compound & space group & theory & result \\
\hline
HoNi2B2 & C2/c & r2SCAN meta-GGA & electron occupation of the 5d subshell per holmium atom 2.1; centroid of the occupied Ho 5d PDOS (EF = 0) -3.22 eV; electron occupation of the 3d subshell per nickel atom 8.7; centroid of the occupied Ni 3d PDOS (EF = 0) -2.76 eV; electron occupation of the 2p subshell per boron atom 2.7; centroid of the occupied B 2p PDOS (EF = 0) -4.19 eV \\
Co₄La₃Zn₂ & C2/m & r2SCAN meta-GGA & elastic constant C11 81.3 GPa; elastic constant C12 47.1 GPa; elastic constant C13 58.0 GPa; elastic constant C22 113 GPa; elastic constant C23 60.3 GPa; elastic constant C33 124 GPa \\
AsSe₆Ti₂ & C2/m & r²SCAN+rVV10 & wavelength of the reflectance dip 490 nm; minimum reflectance of the dip 29 % \\
Br₆CdMg₂ & P3̄1m & r²SCAN+rVV10 & density of states effective mass for electrons 0.37 m_e; electron effective density of states (Nc) at 300 K 5.7e+18 cm^-3; energy separation to the next conduction band 1.77 eV; effective mass of holes 1.9 m_e; hole DOS effective mass 5.4 m_e; effective density of states for holes at T = 300 K 3.2e+20 cm^-3 \\